First-principles data

sphalerite zinc monoselenide, [110], [001] shear strain component = +3.6% by PBEsol => energy relative to the unstrained structure 3.588 meV/atom, shear stress 1.430 GPa
Fe4CoGa5 (P4/mmm, tetragonal), +2% equibiaxial strain in (001), other strain components zero by SevenNet-l3i5 (machine-learned potential) => energy relative to the unstrained structure 7.697 meV/atom, mean biaxial stress (tension positive) 4.706 GPa
4H-carborundum (P63mc, hexagonal), [1-100], [0001] shear strain component = +1.2% by MACE-MPA-0 (machine-learned potential) => energy relative to the unstrained structure 0.642 meV/atom, shear stress 1.620 GPa
anatase TiO2 (I41/amd), -3% biaxial strain in the (001) plane, other dimensions held by GFN1-xTB (tight binding) => energy relative to the unstrained structure 23.43 meV/atom, mean biaxial stress (tension positive) -13.40 GPa
Nb2Co3Cu (R-3m, rhombohedral), under biaxial strain of +2% in the (10-10) plane by SevenNet-0 (machine-learned potential) => energy relative to the unstrained structure 8.326 meV/atom, mean biaxial stress (tension positive) 4.975 GPa
A15 Ti3Ir (Pm-3n, cubic), ε = +2.25% along [110], all other strain components zero by r2SCAN-L => energy relative to the unstrained structure 2.171 meV/atom, σ_uniaxial (tensile > 0) 3.654 GPa
B8 aluminium arsenide, ε_[0001] = +1%, uniaxial by MACE-MPA-0 (machine-learned potential) => energy relative to the unstrained structure 0.637 meV/atom, σ_uniaxial (tensile > 0) 1.111 GPa
Rb2LiAsF6 (Fm-3m, cubic), ε_[001] = -2.4%, uniaxial by r2SCAN => energy relative to the unstrained structure 1.070 meV/atom, σ_uniaxial (tensile > 0) -1.016 GPa
ZnS (P63mc), +3% biaxial strain in the (0001) plane, other dimensions held by r2SCAN => energy relative to the unstrained structure 19.24 meV/atom, mean biaxial stress (tension positive) 5.053 GPa
MoCo2NiSi5 (Cm), +1% uniaxial strain along [001], other dimensions held by MACE-MPA-0 (machine-learned potential) => energy relative to the unstrained structure 1.082 meV/atom, σ_uniaxial (tensile > 0) 2.528 GPa
ZnCdHg4S2Se4 (Cm, monoclinic), under biaxial strain of +4.5% in the (100) plane by r2SCAN => energy relative to the unstrained structure 24.94 meV/atom, mean biaxial stress (tension positive) 3.277 GPa
NbAu6Ag (C2/m, monoclinic), ε_[001] = -2.4%, uniaxial by PET-MAD-S 1.6 (machine-learned potential) => energy relative to the unstrained structure 1.503 meV/atom, σ_uniaxial (tensile > 0) -1.048 GPa
Fe4CoPd2Ni (I4/mmm, tetragonal), under biaxial strain of +1.2% in the (001) plane by EAM (force field) => energy relative to the unstrained structure 1.160 meV/atom, mean biaxial stress (tension positive) 1.163 GPa
zirconium triselenide (ZrSe3), sheet, in-plane strain: +2.4%, biaxial by PET-OMat-S (machine-learned potential) => energy relative to the unstrained structure 8.737 meV/atom, average in-plane stress σ_2D (+ tensile, − compressive) 2.143 N/m
In3Ga2AlP6 (Pm, monoclinic), [010], [100] shear strain component = +4.5% by PET-OMat-S (machine-learned potential) => energy relative to the unstrained structure 7.473 meV/atom, shear stress 2.279 GPa
Co3Pt2 (P-3m1, trigonal), under biaxial strain of -1.5% in the (0001) plane by MACE-MPA-0 (machine-learned potential) => energy relative to the unstrained structure 8.794 meV/atom, mean biaxial stress (tension positive) -7.402 GPa
LaFeSi (P4/nmm, tetragonal), under biaxial strain of -3% in the (100) plane by SevenNet-0 (machine-learned potential) => energy relative to the unstrained structure 14.72 meV/atom, mean biaxial stress (tension positive) -4.033 GPa
Ag3HfF7 (Cm, monoclinic), ε_[100] = +1.2%, uniaxial by PBEsol => energy relative to the unstrained structure 0.305 meV/atom, σ_uniaxial (tensile > 0) 0.439 GPa
GeSiO4 (C2221, orthorhombic), under biaxial strain of +0.5% in the (010) plane by PBEsol => energy relative to the unstrained structure -0.074 meV/atom, mean biaxial stress (tension positive) 0.211 GPa
MgZnSiAl2 (I4mm, tetragonal), ε_[110] = +3%, uniaxial by SevenNet-0 (machine-learned potential) => energy relative to the unstrained structure 2.684 meV/atom, σ_uniaxial (tensile > 0) 1.574 GPa
Hg2Cd3Se4Te (Imm2, orthorhombic), under biaxial strain of +2% in the (100) plane by PBEsol (remark: doubtful: it relaxed to a cell whose proportions differ from the given one's by over 8%) => energy relative to the unstrained structure 5.117 meV/atom, mean biaxial stress (tension positive) 1.466 GPa
WInO4 (Cmmm, orthorhombic), ε = +2% along [010], all other strain components zero by MACE-MPA-0 (machine-learned potential) (remark: doubtful: it relaxed to a cell whose proportions differ from the given one's by over 8%) => energy relative to the unstrained structure 3.826 meV/atom, σ_uniaxial (tensile > 0) 4.553 GPa
Mg3Nb6O11 (P-3m1, trigonal), +1.5% equibiaxial strain in (10-10), other strain components zero by PET-OMat-S (machine-learned potential) => energy relative to the unstrained structure 6.769 meV/atom, mean biaxial stress (tension positive) 5.731 GPa
W2MoS2Se2Te2 (P3m1, trigonal), under biaxial strain of -1.5% in the (0001) plane by SevenNet-0+D3(BJ) (machine-learned potential) => energy relative to the unstrained structure 6.698 meV/atom, mean biaxial stress (tension positive) -3.539 GPa
Sc2Bi2TeSe (P4mm, tetragonal), under biaxial strain of +2% in the (100) plane by HSE06 => energy relative to the unstrained structure 5.706 meV/atom, mean biaxial stress (tension positive) 1.602 GPa
cadmium metaborate (CdB2O4) (I4/m, tetragonal), ε = -3.6% along [001], all other strain components zero by MACE-MPA-0 (machine-learned potential) => energy relative to the unstrained structure 12.80 meV/atom, σ_uniaxial (tensile > 0) -10.21 GPa
GaB3N2P2, sheet, uniaxially strained in-plane by +1%, normal to a shortest lattice vector by PET-OMat-S (machine-learned potential) => energy relative to the unstrained structure 1.185 meV/atom, σ_2D (uniaxial, tensile positive) 1.841 N/m
V2CoIrSi2 (P-4m2, tetragonal), ε_[110] = -2%, uniaxial by PET-MAD-S 1.6 (machine-learned potential) => energy relative to the unstrained structure 4.015 meV/atom, σ_uniaxial (tensile > 0) -4.640 GPa
NaLaZr2O6 (R3), -2.25% uniaxial strain along [1-100], other dimensions held by PBEsol => energy relative to the unstrained structure 6.051 meV/atom, σ_uniaxial (tensile > 0) -6.083 GPa
AuCu3 (I4/mmm, tetragonal), ε_[001] = +4.5%, uniaxial by EAM (force field) => energy relative to the unstrained structure 7.042 meV/atom, σ_uniaxial (tensile > 0) 4.043 GPa
tetraindium tritelluride (In4Te3) (Pnnm, orthorhombic), under biaxial strain of -1.5% in the (100) plane by PET-OMat-S+D3(BJ) (machine-learned potential) => energy relative to the unstrained structure 2.931 meV/atom, mean biaxial stress (tension positive) -1.020 GPa
In8As3Sb5 (C222), -2.4% uniaxial strain along [100], other dimensions held by r2SCAN (remark: doubtful) => energy relative to the unstrained structure 4.492 meV/atom